A freestanding sheet of Pt₃TeSSe₄ (-0.8% uniaxial strain along a shortest lattice vector) was studied in GGA-PBE (remark: doubtful), where its ionization energy equals 5.62 eV.
A 2D sheet of ordered Sb$_{2}$S$_{1.5}$Se$_{1.5}$ was studied in vdW-DF2, where its ionization energy equals 6.14 eV.
Within r²SCAN, a 2D sheet of ordered MoS$_{0.5}$Se$_{1.5}$ (+2.25% biaxial strain in its plane) (remark: doubtful) is found to have an ionization energy of 5.47 eV.
A 2D sheet of GeSb$_{2}$Se$_{4}$ (+0.8% biaxial strain in its plane) was studied in vdW-DF-cx (remark: doubtful), where its ionization energy equals 4.89 eV.
A sheet of Re2Se3S was studied in GGA-PBE (remark: doubtful), where its ionization energy equals 5.25 eV.
Within revPBE, a 2D sheet of BiSb$_{3}$Te$_{6}$ is found to have an ionization energy of 4.51 eV.
A 2D sheet of In$_{3}$SbSe$_{6}$ was studied in HSE03 (remark: doubtful), where its ionization energy equals 5.96 eV.
A sheet of CdSMoO6 was studied in r2SCAN+rVV10, where its ionization energy equals 9.13 eV.